Calculated properties

HSE predicts that Ca2FeSbO6 (P2_1/c, #14) has a calculated min. direct gap of 3.51 eV and a bandgap calculated with spin–orbit coupling (SOC) of 3.51 eV. HSE predicts that K2S3O6 (Pnma, #62) has a calculated min. direct gap of 5.07 eV and a bandgap calculated with spin–orbit coupling (SOC) of 5.07 eV. HSE gives AgInMo2O8 (P-3m1) a calculated min. direct gap of 4.76 eV and a bandgap calculated with spin–orbit coupling (SOC) of 4.63 eV. In experiments on AgInMo2O8 (phase not stated), the optical gap is 2.25 eV (powder, nanostructure, hydrothermal nanosheets, from absorption edge, UV-vis diffuse reflectance). HSE predicts that K2BaThSe4 (P2/m) has a calculated min. direct gap of 2.72 eV, a bandgap calculated with spin–orbit coupling (SOC) of 2.63 eV and a calculated direct gap Eg,dir with spin-orbit coupling included of 2.63 eV. HSE predicts that NaAg2PtCl8 (P2/m, #10) has a calculated min. direct gap of 0.39 eV. HSE gives C14H18N2O5Zn (C2/c, #15) a calculated min. direct gap of 3.49 eV and a bandgap calculated with spin–orbit coupling (SOC) of 3.49 eV. HSE gives C16H14O6 (Pba2) a calculated min. direct gap of 3.43 eV and a bandgap calculated with spin–orbit coupling (SOC) of 3.43 eV. HSE predicts that CmCl5 (P-1, #2) has a calculated min. direct gap of 4.48 eV and a bandgap calculated with spin–orbit coupling (SOC) of 4.35 eV. HSE predicts that KAgInF6 (C2, #5) has a calculated min. direct gap of 2.88 eV. HSE gives Sc2H2Br3Cl (P3m1, #156) a calculated min. direct gap of 3.73 eV and a bandgap calculated with spin–orbit coupling (SOC) of 3.63 eV. r²SCAN+rVV10 predicts that PoCl6F2 (P-1) has a calculated min. direct gap of 0.86 eV and a bandgap calculated with spin–orbit coupling (SOC) of 0.52 eV. HSE predicts that BiCo3O8 (C2/m, #12) has a calculated min. direct gap of 2.38 eV and a bandgap calculated with spin–orbit coupling (SOC) of 2.37 eV.